First-principles data

| Crystal | Case | Method | Remark | Local s spin magnetization inside the PAW sphere [electrons] | on-site p spin magnetisation within the PAW radius [electrons] | d-projected spin population within the atomic PAW sphere [electrons] |
|---|---|---|---|---|---|---|
| amorphous InGaZnO4 of low density (4.75 g/cm³) | In atom (neighbours O at 2.14, 2.14, 2.17, 2.22, 2.24 and 2.32 Å; nearest metal Zn at 3.09 Å; 4.32 Å from the defect) at an O vacancy holding one H (charge 0; as H on metal; the missing O was bonded to 3 In; nearest metals In at 2.3 Å, In at 2.3 Å, In at 3.0 Å, Zn at 3.2 Å and Ga at 3.2 Å) | r2SCAN | a learned potential made the glass; this form is never the stable one in HSE06 | 0.002 | 0.000 | 0.000 |